Computed values

Within DFT-r2SCAN, a substitutional O impurity at the N site (O$_\text{N}$) in V$_3$GeN (space group No. 63) (1/6 substitution) is found to have an a of 3.063 Å, a cell parameter along the b axis of 9.962 Å, a cell parameter along the c axis of 7.703 Å, a ⟨d⟩ from the doped site to its 6 NNs of 2.031 Å and a change in cell volume per atom of 0.130 %.
Within DFT-PBEsol, gold(III) oxide(0 1 0) surface (space group No. 43) (9.6-Å-thick slab) is found to have an EA of 6.40 eV.
Within DFT-PBEsol, Cd$_5$ZnS$_2$Se$_4$ (space group No. 146) is found to have an enthalpy of formation of -0.60 eV/atom.
Within DFT-PBE, barium iron niobate (space group No. 25) (remark: not the ground state) is found to have a magnetic moment of 0.41 Bohr magnetons per atom.
Zn$_2$NCl (space group No. 160) was studied in PBE+D3(BJ), where its VRH shear modulus G equals 17.56 GPa, its Hill-averaged Young's modulus equals 47.06 GPa, its C$_{11}$ equals 138.9 GPa, its C$_{12}$ equals 65.28 GPa, its C$_{13}$ equals 14.06 GPa and its C$_{33}$ equals 52.09 GPa.
In experiments on bulk TiO2 (rutile, P42/mnm), the band gap is 3.0 eV (direct). Within DFT-HSE06, a (1 1 0) slab of rutile (titanium dioxide) (6.4-Å-thick slab) is found to have a theoretical band gap of 4.12 eV.
SnSi3O8 (space group C2) was studied in BLYP (remark: doubtful), where its hole effective mass (harmonic mean over directions) equals 4.058 mₑ.
Within optB88-vdW, CrTi$_3$N$_4$(0 1 0) surface (space group No. 12) (5.9-Å-thick slab) (remark: doubtful: it includes the strain energy of another functional's geometry) is found to have a specific surface energy of 2.89 J m-2.
Within PET-MAD-S 1.6 (machine-learned potential), zincblende SnSi is found to have a VRH shear modulus G of 27.43 GPa, a Hill-averaged Young's modulus of 71.10 GPa, a mixing enthalpy (reference states: Si and Sn, both in space group Fd$\bar{3}$m) of 160.7 meV/atom, a ν$_H$ of 0.296, a polycrystalline longitudinal sound velocity of 4.613 km/s and an isotropic aggregate V$_S$ of 2.483 km/s.
Within DFT-PBE, a (110) film of ZnNi (thickness of about 8 Å, with substitution of the outermost Zn by Hg) is found to have a mean nearest-neighbour distance of 2.513 Å, a thickness between the outermost atoms of 7.026 Å and a nearest-neighbor distance between a substituted site and the rest of the film of 2.650 Å.
In experiments on bulk ZnO (wurtzite, P63mc), the band gap is 3.2 eV. B4 zinc oxide(10$\bar{1}$0) surface (5.6-Å-thick slab) was studied in HSE06@PBE, where its theoretical band gap equals 2.98 eV.
SnGeSi$_2$O$_8$ (space group No. 1) was studied in PBE+D3(BJ), where its energy of mixing ΔE$_{mix}$ (reference states: GeSiO$_4$ and SnSiO$_4$, both in space group C2) equals -5.015 meV/atom.
Bi substituting for Pt (next to 6 Se) in Pt3S2Se4 (space group P-3m1) (1 in 12) was studied in DFT-PBE, where its electronic density of states near the Fermi level (within about 0.4 eV) equals 0.228 states/eV per atom.
Within DFT-PBEsol, Sc substituting for Hf (site 2 of 3) in Hf2VC3 (space group P2/m) (25% Sc) is found to have an electronic density of states near the Fermi level (within about 0.4 eV) of 0.295 states/eV per atom.
ZnHgO$_2$(11$\bar{2}$0) surface (space group No. 156) (6.8-Å-thick slab) was studied in DFT-PBE, where its EA equals 4.99 eV.
Ir$_3$ThB$_2$ (space group No. 191) was studied in DFT-r2SCAN, where its density equals 16.50 g cm⁻³, its mean nearest-neighbour distance equals 2.406 Å and its mean interatomic distance between thorium and its 20 nearest neighbouring atoms equals 3.176 Å.